First-principles data

α-Al2O3 in R-3c, Hf on Al's site next to Zn on Al's site, charge +1, spin 1/2, about C1 symmetry, nucleus: Al with 6 O at 1.83 to 1.99 Å, 1.95 Å from the atom with the most spin
functional: HSE06
remark: HSE06, which gave the structure, may spread the hole too far; the isotropic part lacks core polarization
principal ²⁷Al hyperfine value (smallest in size): -12.1 MHz
principal ²⁷Al hyperfine value (middle in size): -14.1 MHz
principal ²⁷Al hyperfine value (largest in size): -14.3 MHz

wurtzite AlN in P63mc, Y–Zr complex (Y_Al–Zr_Al), charge -1, spin 1, about Cs symmetry, nucleus: Al with 4 N at 1.80 to 1.92 Å, 3.23 Å from the atom with the most spin, mean of 2 alike
functional: HSE06
remark: sensitive to the k-mesh; the isotropic part lacks core polarization
principal ²⁷Al hyperfine value (smallest in size): 8.14 MHz
principal ²⁷Al hyperfine value (middle in size): 9.03 MHz
principal ²⁷Al hyperfine value (largest in size): 10.4 MHz

HfO2 in Pca21, Al on Hf's site next to F on O's site, charge -1, spin 1/2, on the O site with 3 Hf at a mean 2.10 Å, about C1 symmetry, nucleus: Al with 5 O at 1.89 to 2.00 Å and 1 F at 1.94 Å, part of the defect, 3.94 Å from the atom with the most spin
functional: HSE06
remark: this charge is never the stable one; the electron may be partly the host's own; the isotropic part lacks core polarization
principal ²⁷Al hyperfine value (smallest in size): -0.83 MHz
principal ²⁷Al hyperfine value (middle in size): -0.87 MHz
principal ²⁷Al hyperfine value (largest in size): -1.89 MHz